Relaxed structures from a DFT study of one H2O molecule in amorphous CaMgSi2O6

They can include metastable forms, forms that only their symmetry keeps from distorting, and reference structures, such as a clean host or a free molecule. Many lattices were held, and may come from another functional. Learned potentials proposed many of the starting structures, and made any amorphous part.

A cell of the film with one added H2O (11 Ca, 2 H, 11 Mg, 67 O and 22 Si atoms), relaxed in r2SCAN+rVV10:
113
Lattice="11.9665 0.1064 -0.1152 0.1009 10.9132 -0.0262 -0.1137 -0.0254 11.558" pbc="T T T"
Ca 7.168 3.643 0.028
O 10.754 7.49 0.076
Ca 3.304 1.014 0.267
O 8.82 1.478 0.36
O 2.027 6.371 0.714
Si 10.263 8.887 0.719
O 5.472 2.077 1.076
O 8.852 4.984 1.07
O 3.325 3.504 1.234
Si 5.023 8.787 1.237
Si 1.09 9.626 1.274
O 11.474 9.581 1.548
O 4.349 10.233 1.512
H 0.854 1.525 1.606
O 0.524 2.475 1.576
O 1.612 0.128 1.692
O 5.86 4.661 1.671
Si 4.858 3.419 1.757
O 4.191 7.505 1.752
O 9.07 8.646 1.799
Mg 5.891 0.403 1.892
H 11.605 2.487 1.865
Si 8.921 1.408 2.02
Si 2.625 7.076 2.029
O 6.47 9.011 1.973
O 7.836 0.157 2.335
O 1.865 8.532 2.281
O 8.249 2.852 2.434
Si 8.978 4.373 2.541
Si 7.911 9.407 2.603
O 10.284 1.136 2.729
Ca 1.888 3.706 3.019
O 10.552 4.169 2.962
O 2.39 6.14 3.324
O 4.837 3.312 3.451
Mg 6.213 4.954 3.646
Ca 2.874 10.313 3.743
O 5.404 0.707 3.792
O 8.258 5.094 3.814
O 2.961 1.767 4.197
O 7.826 9.203 4.17
Si 4.545 1.955 4.34
O 5.913 6.705 4.314
O 0.372 2.728 4.506
Si 11.039 3.757 4.471
O 4.625 9.006 4.598
Ca 10.812 0.838 4.887
Mg 6.219 10.148 4.855
Mg 2.052 7.079 4.992
O 11.502 5.174 5.175
Ca 7.986 7.113 5.224
O 9.912 3.008 5.347
Si 5.005 7.588 5.275
O 2.002 8.909 5.391
O 6.416 4.246 5.521
O 1.079 0.396 5.596
Mg 1.818 2.146 5.842
Mg 8.347 4.016 5.78
O 4.883 2.182 5.91
O 3.775 6.733 5.947
O 11.477 9.6 5.874
O 1.976 4.206 6.148
Si 1.084 9.875 6.285
Si 0.646 5.087 6.482
O 6.06 8.009 6.537
O 9.386 8.15 6.455
Si 6.001 3.143 6.609
O 9.432 10.932 6.577
O 1.077 6.614 6.674
O 6.359 10.58 6.74
Mg 3.601 5.002 6.854
Si 10.147 9.506 6.863
O 7.384 2.478 7.1
O 8.696 5.266 7.282
Si 5.729 9.304 7.518
Mg 7.773 0.597 7.567
O 5.058 3.882 7.74
O 11.799 4.696 7.71
O 2.32 1.833 7.756
O 4.15 9.38 7.789
O 1.485 9.828 7.876
Ca 10.448 6.962 8.002
Ca 2.616 7.733 7.982
O 10.689 9.206 8.36
Mg 3.077 0.038 8.592
O 11.706 1.848 8.647
O 6.437 5.925 8.642
Ca 9.707 2.891 8.709
O 3.749 5.774 8.722
Si 8.015 5.495 8.77
Si 1.308 2.034 9.007
Si 5.167 4.998 8.999
O 6.496 9.284 8.967
O 8.578 0.851 9.375
Si 0.27 4.719 9.425
O 8.87 6.625 9.532
Ca 11.948 10.554 9.514
O 0.886 6.204 9.623
O 1.466 3.595 9.658
O 8.101 4.143 9.674
O 4.498 0.039 10.072
O 1.838 0.918 10.066
O 10.904 4.578 10.137
Si 5.773 9.889 10.301
O 5.13 4.293 10.42
Si 8.431 0.227 10.836
Ca 3 4.891 10.945
Mg 9.641 5.775 11.12
Mg 0.56 7.234 11.218
O 5.235 8.621 11.201
O 9.64 9.969 11.154
O 7.007 10.608 11.159
O 1.074 9.123 11.279

A cell of the film with one added H2O (11 Ca, 2 H, 11 Mg, 67 O and 22 Si atoms), relaxed in r2SCAN+rVV10:
113
Lattice="11.9665 0.1064 -0.1152 0.1009 10.9132 -0.0262 -0.1137 -0.0254 11.558" pbc="T T T"
Ca 7.084 3.702 0.022
O 10.792 7.507 0.006
Ca 3.505 1.01 0.12
O 8.998 1.452 0.339
Si 10.319 8.901 0.671
O 2.182 6.432 0.787
O 5.525 2.084 1.079
O 8.823 4.99 1.056
Si 1.186 9.728 1.137
O 3.18 3.201 1.222
Si 5.154 8.861 1.25
O 11.543 9.702 1.351
O 1.648 0.277 1.511
O 4.475 10.307 1.504
O 5.597 4.668 1.646
Si 4.718 3.329 1.779
O 4.318 7.63 1.826
O 9.204 8.656 1.816
Mg 6.062 0.453 1.93
Si 9.139 1.433 1.992
O 6.608 9.113 1.967
Si 2.742 7.19 2.085
O 1.958 8.68 2.161
O 8.074 0.174 2.395
O 8.4 2.829 2.422
Ca 1.312 2.264 2.49
Si 9.016 4.4 2.537
O 10.582 1.259 2.578
Si 8.056 9.415 2.646
O 10.612 4.34 2.937
O 4.765 3.186 3.437
O 2.557 6.431 3.448
Mg 6.138 4.984 3.602
Ca 3.141 10.116 3.651
O 5.509 0.656 3.83
O 8.217 5.07 3.777
O 2.95 1.484 4.155
O 7.942 9.122 4.19
Si 4.518 1.839 4.325
O 0.412 2.805 4.422
Si 11.12 3.907 4.44
O 6.005 6.702 4.415
Ca 10.787 1.008 4.804
O 4.769 9.02 4.759
Mg 6.4 10.144 4.93
Mg 2.085 7.142 5.113
O 1.895 9.023 5.207
O 9.96 3.123 5.253
O 11.559 5.255 5.256
O 6.324 4.163 5.394
Ca 8.094 7.026 5.433
Si 5.096 7.565 5.385
O 0.868 0.51 5.715
Mg 8.275 3.935 5.711
Mg 1.843 2.178 5.822
O 4.774 2.123 5.904
O 11.398 9.529 5.93
O 9.113 0.168 6.072
O 3.825 6.791 6.067
Si 1.017 9.914 6.216
O 1.92 4.157 6.324
Si 5.916 3.122 6.528
Si 0.637 5.114 6.624
O 6.168 7.93 6.661
Si 9.965 9.796 6.706
O 1.209 6.605 6.812
O 9.115 8.431 6.787
O 6.415 10.538 6.835
Mg 3.531 5.033 6.897
O 7.314 2.479 6.989
O 8.472 5.242 7.175
Mg 7.819 0.69 7.48
Si 5.839 9.239 7.595
O 2.432 1.771 7.715
O 5.028 3.902 7.677
H 11.613 7.997 7.722
O 11.794 4.68 7.835
O 1.568 9.77 7.759
O 4.275 9.279 7.932
Ca 2.697 7.707 8.151
O 10.256 10.205 8.237
Mg 3.196 0.02 8.494
O 11.818 1.797 8.635
Si 8.005 5.341 8.729
O 11.533 7.948 8.694
Ca 9.835 2.806 8.824
O 3.745 5.74 8.796
O 6.43 5.845 8.795
Si 1.423 1.963 8.968
Si 5.138 4.914 9.014
H 0.027 6.994 9.037
Ca 9.106 8.443 9.042
O 6.686 9.225 9.045
O 8.407 0.923 9.381
Si 0.309 4.583 9.523
Ca 0.153 10.343 9.464
O 8.105 3.968 9.601
O 8.848 6.408 9.606
O 1.548 3.48 9.692
O 1.022 5.994 9.867
O 4.655 0.071 9.967
O 1.957 0.808 9.99
O 11.006 4.359 10.319
Si 5.872 9.915 10.316
O 5.062 4.116 10.388
Si 8.429 0.283 10.828
Ca 2.998 4.849 11.028
O 9.536 9.86 11.031
Mg 9.75 5.66 11.137
O 5.325 8.657 11.211
O 1.197 9.118 11.185
O 7.036 10.657 11.247
Mg 0.667 7.224 11.31

A cell of the film with one added H2O (11 Ca, 2 H, 11 Mg, 67 O and 22 Si atoms), relaxed in r2SCAN+rVV10:
113
Lattice="11.9665 0.1064 -0.1152 0.1009 10.9132 -0.0262 -0.1137 -0.0254 11.558" pbc="T T T"
Ca 7.054 3.753 0.076
O 10.844 7.538 0.073
Ca 3.36 0.999 0.151
O 8.901 1.514 0.281
O 2.202 6.66 0.673
Si 10.324 8.921 0.721
O 5.44 2.118 1.067
O 8.83 5.07 1.105
Si 5.052 8.926 1.246
O 3.128 3.275 1.271
Si 1.049 9.795 1.372
O 4.35 10.362 1.498
O 5.578 4.703 1.649
O 9.052 8.66 1.702
O 11.444 9.629 1.67
O 1.52 0.343 1.77
Si 4.681 3.378 1.783
Mg 5.954 0.488 1.926
Si 9.059 1.483 1.933
O 4.279 7.685 1.877
O 6.493 9.245 1.963
Si 2.694 7.263 2.066
O 7.989 0.237 2.328
O 1.925 8.739 2.312
O 8.322 2.884 2.374
O 10.471 1.3 2.588
Ca 1.295 2.392 2.556
Si 9.001 4.414 2.553
Si 7.981 9.488 2.558
O 10.584 4.282 2.998
O 2.439 6.335 3.319
O 4.815 3.257 3.457
Mg 6.118 4.936 3.618
O 5.458 0.71 3.827
O 8.209 5.073 3.811
Ca 2.978 10.228 3.793
O 7.896 9.206 4.11
O 2.953 1.639 4.18
Si 4.526 1.919 4.349
O 5.935 6.716 4.262
O 0.338 2.711 4.515
Si 11.045 3.812 4.504
O 4.684 9.017 4.647
Ca 10.783 0.877 4.796
Mg 6.306 10.138 4.832
Mg 1.997 6.99 5.008
Ca 8 7.087 5.109
O 9.881 3.036 5.306
O 11.504 5.152 5.33
Si 5.032 7.561 5.254
O 1.989 8.836 5.404
O 1.05 0.356 5.523
O 6.355 4.256 5.509
Mg 1.82 2.115 5.832
Mg 8.299 4.01 5.797
O 11.416 9.581 5.793
O 4.815 2.188 5.926
O 3.803 6.689 5.91
Si 1.022 9.836 6.202
O 9.225 0.073 6.307
O 1.902 4.076 6.375
O 9.32 8.174 6.365
O 6.07 7.959 6.544
Si 5.949 3.157 6.603
Si 0.628 5.032 6.66
Si 10.019 9.584 6.698
O 6.452 10.547 6.713
O 1.174 6.532 6.778
Mg 3.545 4.968 6.865
O 7.343 2.495 7.067
O 8.649 5.256 7.318
Mg 7.816 0.642 7.495
Si 5.796 9.294 7.486
O 2.305 1.683 7.723
O 4.213 9.463 7.714
O 5.027 3.895 7.751
Ca 2.857 7.769 7.775
O 1.402 9.744 7.804
O 11.742 4.739 7.904
Ca 10.297 7.139 8.053
O 10.394 9.466 8.25
H 0.76 8.59 8.441
Mg 3.117 0.018 8.574
O 11.667 1.758 8.588
O 3.724 5.815 8.698
O 6.412 5.93 8.716
Ca 9.676 2.886 8.756
Si 7.978 5.442 8.814
Si 1.28 1.87 8.963
Si 5.116 5.013 9.014
O 6.516 9.236 8.954
H 0.839 6.944 9.07
O 0.45 7.87 9.116
O 8.632 0.842 9.306
Si 0.228 4.47 9.618
O 8.877 6.528 9.613
Ca 11.788 10.525 9.558
O 1.437 3.351 9.722
O 8.004 4.064 9.673
O 4.573 0.066 10.013
O 1.804 0.739 10.009
O 0.999 5.788 10.064
O 10.85 4.312 10.315
Si 5.837 9.91 10.274
O 5.036 4.295 10.426
Si 8.5 0.25 10.781
Ca 2.943 4.927 11.063
O 9.743 10.016 11.129
O 7.088 10.623 11.106
Mg 9.736 5.778 11.195
Mg 0.675 7.413 11.163
O 5.269 8.694 11.222
O 1.013 9.342 11.386
